## ilmenite-type ZnSnO$_3$, uniaxial [0001] strain of +3.6%, laterally clamped
HISS results
lowest zone-center optical phonon frequency (negative if imaginary): 98.75 1/cm

## rutile SnO$_2$ (No. 136)
PBEsol+D3 results
calculated minimum direct band gap: 0.972 eV
measured: band gap = 3.6 eV (tetragonal)

## ordered MgSe$_{0.8}$Te$_{0.2}$ (No. 160)
r2SCAN meta-GGA results
ΔH$_f$: -1.4 eV atom⁻¹

## K$_2$AuAs (No. 63)
r2SCAN meta-GGA results
calculated minimum direct band gap: 1.253 eV